Task: estimate the r2SCAN+rVV10 and r2SCAN result for As1 S3 Sr1 (space group P2₁/c, #14).
Answer: band center of the strongest IR absorption 429 1/cm, integrated intensity of the strongest infrared absorption band 201 km/mol, IR intensity summed over all modes 1110 km/mol and highest polar LO phonon frequency 460 1/cm

Q: What does r2SCAN+U and HSE06 give for YTiO3 (space group Cc)?
A: The band center of the strongest IR absorption is 478 1/cm, the integrated intensity of the strongest infrared absorption band is 500 km/mol, the IR intensity summed over all modes is 5523 km/mol and the highest polar LO phonon frequency is 748 1/cm.

Task: estimate the r2SCAN+U and HSE06 result for Ba1 Cr1 O5 Sr2 (space group I4/mcm, #140).
Answer: band center of the strongest IR absorption 719 1/cm, integrated intensity of the strongest infrared absorption band 1660 km/mol, IR intensity summed over all modes 6699 km/mol and highest polar LO phonon frequency 796 1/cm

Q: What does r2SCAN+rVV10 and r2SCAN give for Ag1 I3 Tl2 (space group R3̄, #148)?
A: The band center of the strongest IR absorption is 55 1/cm, the integrated intensity of the strongest infrared absorption band is 166 km/mol, the IR intensity summed over all modes is 436 km/mol and the highest polar LO phonon frequency is 134 1/cm.